Formula, Symmetry, Method, Formation enthalpy [eV/atom]
SnZnO2, P4mm, r2SCAN+rVV10, -1.28